NaCs2I3 (No. 164) by GGA-PBEsol -> static permittivity 6.8